Simulation summary

- 3-atom Ti cluster on TiN(111) capped by 1 ML NH occupying the N sites of the following layer, lowest energy found, reactions with the surface allowed: r2SCAN+rVV10 (remark: this method missed its lab check; it reacts with the surface, and a lower structure may well be missing; an idealized termination) energy gain per atom on clustering of isolated adatoms (positive if clustering is favourable) 0.44 eV
- a 2-atom Bi cluster on bare β-Si3N4(0001), lowest form found, unreacted with the surface: GGA-PBEsol (remark: the same calculation in r2SCAN+rVV10 missed its lab check; the surface is metastable, as it has a lower form) energy gain per atom on clustering of isolated adatoms (positive if clustering is favourable) 0.62 eV, ΔE for detaching one adatom to infinite separation on the surface 1.24 eV, cohesive energy per atom of the adsorbed cluster, including its bonding to the surface, vs. free atoms (positive = bound) 3.70 eV